First-principles data

Within LAK + Landauer transport, H at the (221)[1-10] Σ9 STGB of bcc Mo (interstitial, 1.12 solute atoms/nm²) (remark: the same calculation in r2SCAN missed its lab check on pure metals' clean boundaries; may not be converged) is found to have an added area-specific resistance vs. the undoped boundary of -0.002 fΩ m², a resistance–area product (RA) of 0.943 fΩ m², a R̄ of 52.0 % and a Landauer G/A of 0.5520 ×10¹⁵ S/m².

Within PBEsol + Landauer transport, interstitial F at the Σ9 (221)[1-10] symmetric tilt grain boundary in fluorite CoSi2 (0.79 at/nm² of solute) (remark: the same calculation in r2SCAN missed its lab check on pure metals' clean boundaries; the solute changed the boundary's structure; may not be converged) is found to have an added area-specific resistance vs. the undoped boundary of 0.34 fΩ m², a resistance–area product (RA) of 2.24 fΩ m², a R̄ of 64.7 % and a Landauer G/A of 0.2891 ×10¹⁵ S/m².

interstitial O at the (211) twin boundary in θ-CuAl2 (2.71 at/nm² of solute) was studied in r²SCAN + Landauer transport (remark: this method missed its lab check on pure metals' clean boundaries; may include another fault beside the boundary; may not be converged), where its added area-specific resistance vs. the undoped boundary equals 0.085 fΩ m², its resistance–area product (RA) equals 0.999 fΩ m², its R̄ equals 48.7 % and its Landauer G/A equals 0.4877 ×10¹⁵ S/m².

Within LAK + Landauer transport, C_i at the asymmetric 64° GB (8 -9 1 12)/(3 2 -5 -18), hcp Ru (site no. 55 of 106 in order of increasing energy from a machine-learning potential, 0.8 solutes per nm²) (remark: the same calculation in r2SCAN missed its lab check on pure metals' clean boundaries) is found to have an added area-specific resistance vs. the undoped boundary of 0.021 fΩ m², a resistance–area product (RA) of 0.720 fΩ m², a mean probability of electron backscattering into the (8 -9 1 12) grain for incidence from that grain of 54.6 %, a mean probability of electron backscattering into the (3 2 -5 -18) grain for incidence from that grain of 56.4 % and a Landauer G/A of 0.7710 ×10¹⁵ S/m².

Within PBEsol + Landauer transport, substitutional Al on Ni sites at the Σ3 (112)[1-10] STGB in CsCl-structured NiAl (1.24 at/nm² of solute) (remark: the same calculation in r2SCAN missed its lab check on pure metals' clean boundaries; may not be converged) is found to have an added area-specific resistance vs. the undoped boundary of 0.036 fΩ m², a resistance–area product (RA) of 0.316 fΩ m², a R̄ of 25.0 % and a Landauer G/A of 0.7887 ×10¹⁵ S/m².

Within LAK + Landauer transport, W segregated at the fcc Rh Σ5 (210)[001] symmetric tilt GB (substitutional at Rh site, 6.19 solute atoms/nm²) (remark: the same calculation in r2SCAN missed its lab check on pure metals' clean boundaries; may not be converged) is found to have an added area-specific resistance vs. the undoped boundary of 0.502 fΩ m², a resistance–area product (RA) of 0.804 fΩ m², a R̄ of 65.6 % and a Landauer G/A of 0.8161 ×10¹⁵ S/m².

Mg at the Σ11 [1-10] symmetric tilt grain boundary with (113) boundary plane in fcc Ir (substitutional at Ir site, 1.17 solute atoms/nm²) was studied in r²SCAN + Landauer transport (remark: this method missed its lab check on pure metals' clean boundaries; may not be converged), where its added area-specific resistance vs. the undoped boundary equals 0.095 fΩ m², its resistance–area product (RA) equals 0.379 fΩ m², its R̄ equals 43.6 % and its Landauer G/A equals 1.150 ×10¹⁵ S/m².

Within LAK + Landauer transport, a symmetric [1-10] tilt grain boundary on the (112) plane of C11b MoSi2 containing Cu in place of Mo (4.89 at/nm² of solute) (remark: the same calculation in r2SCAN missed its lab check on pure metals' clean boundaries; the functionals differ widely on the added resistance; may not be converged; sensitive to the cell, as the crystal has few channels) is found to have an added area-specific resistance vs. the undoped boundary of 24.2 fΩ m², a resistance–area product (RA) of 40.5 fΩ m², a R̄ of 82.5 % and a Landauer G/A of 0.02035 ×10¹⁵ S/m².

the C54 TiSi2 (101) twin boundary with interstitial boron (1.24 solute atoms per nm², with a the shortest axis and c the longest) was studied in LAK + Landauer transport (remark: the same calculation in r2SCAN missed its lab check on pure metals' clean boundaries; the solute hardly binds there; the solute's site lies off the boundary plane; may not be converged), where its added area-specific resistance vs. the undoped boundary equals 0.334 fΩ m², its resistance–area product (RA) equals 1.30 fΩ m², its R̄ equals 45.7 % and its Landauer G/A equals 0.3516 ×10¹⁵ S/m².

C at the asymmetric 35.4° grain boundary (1 -4 1)/(-11 -4 5) (Σ27) in fcc Cu (lowest arrangement found, 2.46 solute atoms per nm²) was studied in LAK + Landauer transport (remark: the same calculation in r2SCAN missed its lab check on pure metals' clean boundaries; the solute changed the boundary's structure), where its added area-specific resistance vs. the undoped boundary equals 0.185 fΩ m², its resistance–area product (RA) equals 0.356 fΩ m², its R̄ equals 28.6 % and its Landauer G/A equals 0.8053 ×10¹⁵ S/m².

Within LDA + Landauer transport, the L12 Al3Sc Σ5 (210)[001] symmetric tilt boundary with Mn replacing Sc (2.68 at/nm² of solute) (remark: the same calculation in r2SCAN missed its lab check on pure metals' clean boundaries; what a magnetic solute adds depends strongly on the functional; may not be converged) is found to have an added area-specific resistance vs. the undoped boundary of 0.46 fΩ m², a resistance–area product (RA) of 1.94 fΩ m², a R̄ of 52.9 % and a Landauer G/A of 0.2721 ×10¹⁵ S/m².

Within PBEsol + Landauer transport, substitutional Sn on Al sites at the Σ3 (112)[1-10] STGB in CsCl-structured RuAl (2.29 at/nm² of solute) (remark: the same calculation in r2SCAN missed its lab check on pure metals' clean boundaries; may not be converged) is found to have an added area-specific resistance vs. the undoped boundary of -0.016 fΩ m², a resistance–area product (RA) of 0.606 fΩ m², a R̄ of 45.3 % and a Landauer G/A of 0.7481 ×10¹⁵ S/m².